1. In2Zn2Au4Sr3 (P-3m1): r2SCAN meta-GGA R at λ = 450 nm 51 %, R at λ = 550 nm 56 %, R at λ = 633 nm 62 %, R at λ = 650 nm 62 %
2. GaCuPtMn (F-43m): r2SCAN meta-GGA R at λ = 450 nm 35 %, R at λ = 550 nm 48 %, R at λ = 633 nm 50 %, R at λ = 650 nm 52 %
3. GaMgLa (Pnma): r2SCAN meta-GGA R at λ = 450 nm 59 %, R at λ = 550 nm 58 %, R at λ = 633 nm 55 %, R at λ = 650 nm 55 %
4. CaPd6Ga12 (R-3m): r2SCAN meta-GGA R at λ = 450 nm 67 %, R at λ = 550 nm 64 %, R at λ = 633 nm 65 %, R at λ = 650 nm 65 %
5. GaPtYLa (Amm2): r2SCAN meta-GGA R at λ = 450 nm 37 %, R at λ = 550 nm 50 %, R at λ = 633 nm 55 %, R at λ = 650 nm 55 %
6. Pt8Ca3Ge (R3m): r2SCAN meta-GGA R at λ = 450 nm 54 %, R at λ = 550 nm 56 %, R at λ = 633 nm 57 %, R at λ = 650 nm 57 %
7. BaPt2Ga4 (Immm): r2SCAN meta-GGA R at λ = 450 nm 42 %, R at λ = 550 nm 55 %, R at λ = 633 nm 64 %, R at λ = 650 nm 65 %
8. RuCoHfSc (F-43m): r2SCAN meta-GGA R at λ = 450 nm 46 %, R at λ = 550 nm 51 %, R at λ = 633 nm 46 %, R at λ = 650 nm 46 %
9. Pd6Cu5Ag (Cmmm): r2SCAN meta-GGA R at λ = 450 nm 53 %, R at λ = 550 nm 59 %, R at λ = 633 nm 64 %, R at λ = 650 nm 64 %
10. Ti4AuSbN2 (P-6m2): r2SCAN meta-GGA R at λ = 450 nm 54 %, R at λ = 550 nm 60 %, R at λ = 633 nm 58 %, R at λ = 650 nm 58 %
11. Zn2AgMg3Y3 (P-62m): r2SCAN meta-GGA R at λ = 450 nm 56 %, R at λ = 550 nm 69 %, R at λ = 633 nm 70 %, R at λ = 650 nm 69 %
12. Ta4Ga2N (Pbam): r2SCAN meta-GGA R at λ = 450 nm 50 %, R at λ = 550 nm 50 %, R at λ = 633 nm 52 %, R at λ = 650 nm 52 %
13. PtRh2La6N (R3): r2SCAN meta-GGA R at λ = 450 nm 40 %, R at λ = 550 nm 44 %, R at λ = 633 nm 46 %, R at λ = 650 nm 46 %
14. VMoP2 (P-3m1): r2SCAN meta-GGA R at λ = 450 nm 47 %, R at λ = 550 nm 53 %, R at λ = 633 nm 55 %, R at λ = 650 nm 55 %
15. La3BaSe4 (P63/mmc): r2SCAN+rVV10 R at λ = 450 nm 10 %, R at λ = 550 nm 16 %, R at λ = 633 nm 15 %, R at λ = 650 nm 18 %
16. In7Au2Ba3 (R-3m): r2SCAN meta-GGA R at λ = 450 nm 59 %, R at λ = 550 nm 61 %, R at λ = 633 nm 65 %, R at λ = 650 nm 65 %
17. Mg2EuSi2 (I4/mmm): r2SCAN meta-GGA R at λ = 450 nm 44 %, R at λ = 550 nm 47 %, R at λ = 633 nm 45 %, R at λ = 650 nm 44 %
18. TlSr2Si2 (Cmmm): r2SCAN meta-GGA R at λ = 450 nm 42 %, R at λ = 550 nm 34 %, R at λ = 633 nm 38 %, R at λ = 650 nm 41 %
19. manganese monoboride (I41/amd): r2SCAN meta-GGA R at λ = 450 nm 50 %, R at λ = 550 nm 55 %, R at λ = 633 nm 55 %, R at λ = 650 nm 55 %
20. LaBaI4 (C2/c): r2SCAN+rVV10 R at λ = 450 nm 12 %, R at λ = 550 nm 12 %, R at λ = 633 nm 14 %, R at λ = 650 nm 15 %
21. SnCuPdNi (I-4m2): r2SCAN meta-GGA R at λ = 450 nm 53 %, R at λ = 550 nm 54 %, R at λ = 633 nm 56 %, R at λ = 650 nm 56 %
22. AlZn3Au4Ca2 (P-4m2): r2SCAN meta-GGA R at λ = 450 nm 65 %, R at λ = 550 nm 75 %, R at λ = 633 nm 76 %, R at λ = 650 nm 76 %
23. LaCuAlGe2 (I-4m2): r2SCAN meta-GGA R at λ = 450 nm 51 %, R at λ = 550 nm 56 %, R at λ = 633 nm 55 %, R at λ = 650 nm 55 %
24. Ag4Mg8Ba (I4/mmm): r2SCAN meta-GGA R at λ = 450 nm 66 %, R at λ = 550 nm 70 %, R at λ = 633 nm 76 %, R at λ = 650 nm 77 %
25. Zr8C3ON3 (R-3m): r2SCAN meta-GGA R at λ = 450 nm 31 %, R at λ = 550 nm 53 %, R at λ = 633 nm 60 %, R at λ = 650 nm 60 %
26. Heusler SnPd2Er: r2SCAN meta-GGA R at λ = 450 nm 27 %, R at λ = 550 nm 57 %, R at λ = 633 nm 59 %, R at λ = 650 nm 61 %
27. Zn2Au5Cu5 (C2/m): r2SCAN meta-GGA R at λ = 450 nm 49 %, R at λ = 550 nm 68 %, R at λ = 633 nm 81 %, R at λ = 650 nm 83 %
28. BaRh2Sn2 (P4/nmm): r2SCAN meta-GGA R at λ = 450 nm 47 %, R at λ = 550 nm 57 %, R at λ = 633 nm 53 %, R at λ = 650 nm 52 %
29. Ni4B3 (C2/c): r2SCAN meta-GGA R at λ = 450 nm 49 %, R at λ = 550 nm 53 %, R at λ = 633 nm 55 %, R at λ = 650 nm 55 %
30. Y2Cu3Al5 (Ibam): r2SCAN meta-GGA R at λ = 450 nm 49 %, R at λ = 550 nm 47 %, R at λ = 633 nm 46 %, R at λ = 650 nm 46 %
31. Al3Pd4Sr2 (Cmce): r2SCAN meta-GGA R at λ = 450 nm 47 %, R at λ = 550 nm 55 %, R at λ = 633 nm 59 %, R at λ = 650 nm 60 %
32. Zn11Co2 (I-43m): r2SCAN meta-GGA R at λ = 450 nm 61 %, R at λ = 550 nm 59 %, R at λ = 633 nm 60 %, R at λ = 650 nm 60 %